Calculated properties

| formula | symmetry | case | method | remark | result |
|---|---|---|---|---|---|
| Ca₂Na₃O₆Ta | Fddd, no. 70 | (001) slab, 9.8 Å thick film | optB88-vdW | - | calculated band gap 2.64 eV |
| Pt₅Ta | C2/m, no. 12 | (010) slab, 7.8 Å thick film | GGA-PBEsol | - | density of states within about 0.2 eV of the Fermi level 0.748 states/eV per atom |
| ordered Sn₀.₂₅Ge₀.₅Si₀.₂₅O₂ | P2/m, no. 10 | neutral O vacancy defect (VO) (next to 2 Ge and 1 Sn), 48 atoms/cell | SCAN0 | - | calculated widest gap near the Fermi level 4.653 eV; calculated gap between filled and empty levels 4.653 eV |
| ZrP2O7 | Pnnm | (001) surface, 5.4 Å film | HSE03 | - | electron affinity 4.63 eV |
| Ir₃MgSb₄Sr₂ | C222, no. 21 | Fe incorporated on the Ir sublattice (FeIr) (4-fold site), 1 out of 9 | r²SCAN | - | lattice constant a 6.517 Å; lattice constant b 6.513 Å; lattice constant c 11.02 Å; mean distance from the doped site to its 4 nearest neighbours 2.843 Å; change in volume per atom 1.105 % |
| KYRuH6 | F-43m | neutral Y vacancy, 72-atom cell | r2SCAN+D3(BJ)-ATM | - | net spin moment of the cell 3 μB; largest spin moment on one atom 0.364 μB |
| CaLa₂O₄RhS₂ | P-1, no. 2 | - | r²SCAN | doubtful: the cell and its end members may not have kept one structure | energy of mixing from CaLa2RhO6 and CaLa2RhS6 in the R-3 structure 16.55 meV/atom |
| Pt2AuSn4 | - | (0001) film, about 9 Å thick (on the ordered crystal's own axes) | HSE | - | calculated band gap 0.00 eV |
| CuSiY | P-6m2, no. 187 | (11-20) slab, 12.2 Å thick film | r²SCAN | - | surface energy 1.69 J/m2 |
| AgCo₂Ni | P4/mmm, no. 123 | Fe incorporated on the Ni sublattice (FeNi), 1 out of 8 | BEEF-vdW | - | density of states within about 0.4 eV of the Fermi level 1.222 states/eV per atom; spin polarisation near the Fermi level -77.37 %; net spin moment of the cell 33.75 μB; largest spin moment on one atom 2.720 μB |
| AgBiOSe | P4/nmm, no. 129 | (101) slab, 7.3 Å thick film | HSE | - | surface energy 0.52 J/m2 |
| NbS₇SeW₃ | Cm, no. 8 | - | GFN1-xTB (tight binding) | - | density of states within about 0.4 eV of the Fermi level 0.398 states/eV per atom |